Simulation summary

Cr₂YLaO₆ (R3) / GGA-PBEsol / largest spin moment on one atom: 2.419 μB / hole mass (harmonic mean over directions): 5.035 m_e
VBiBr₆, 2D slab, uniaxial Δa/a0 = +3%, with a the shortest lattice vector / r²SCAN / largest spin moment on one atom: 1.853 μB
Nb₃Co₂K₃O₁₂ (P6̄2m) / PBE+U / largest spin moment on one atom: 2.850 μB
Sr2MnO4 (I4/mmm), +1.6% biaxial strain in the (001) plane / PBE+U / largest spin moment on one atom: 3.048 μB; vs lab value: unstrained Sr2MnO4 (K2NiF4 type, I4/mmm): ordered moment = 2.42 μB (for Mn, along c, neutron diffraction)
Cu₂Ni₄Sr₂P₅ (I4/mmm) / GGA-PBE / largest spin moment on one atom: 0.000 μB
FeNaS₂ (P4₁2₁2) / GGA-PBEsol / largest spin moment on one atom: 2.750 μB
Y2Ni2Ga2O9 (Pbam) / r²SCAN / largest spin moment on one atom: 1.210 μB
Sc2MnAlO6 (P4/mmm), at 8 GPa / HSE06 / largest spin moment on one atom: 2.851 μB